DFT-r2SCAN run on GaN, Al_Ga–Si_Ga complex, charge +1, Cs symmetry, local vibrational mode: the 5th highest of 9 found about its light atoms, shared by the defect's Al and Si, in a phonon gap (remark: further local modes may be missing) finished: proportion of the vibrational mode's kinetic energy localised on the aluminum of the defect = 0.31, proportion of the vibrational mode's kinetic energy localised on the silicon of the defect = 0.25, kinetic energy distribution (KED) fraction for the most strongly contributing of 3 N atoms located 1.78 Å from the defect Si = 0.06, kinetic energy distribution (KED) fraction for the 2nd most contributing of 3 N atoms located 1.78 Å from the defect Si = 0.06, fraction of the mode's kinetic energy on an N atom 1.78 Å from the defect's Si (3rd largest fraction among 3 such atoms) = 0.06, mode kinetic energy fraction on N at 1.79 Å from the defect's Si = 0.04